transition-state theory on HSE06-D3(BJ)//r²SCAN+rVV10 predicts that the reaction SiH3* + H* → SiH2* + H2(g) (elimination from an adsorbed fragment; the group's H leaves with the other site's H) at two neighbouring rebonded atoms at a step's foot (Si-SiH3 and Si-H) on otherwise H-passivated Si(001)-2×1 surface with rebonded SB steps (4.73 nm² surface cell) (remark: not checked against measurements) has a log10 of the rate constant in s⁻¹ at 400 °C of -9.4, a log10 of the rate constant in s⁻¹ at 600 °C of -4.4, a log10 of the rate constant in s⁻¹ at 800 °C of -1.2 and a log10 of the rate constant in s⁻¹ at 1000 °C of 1.0.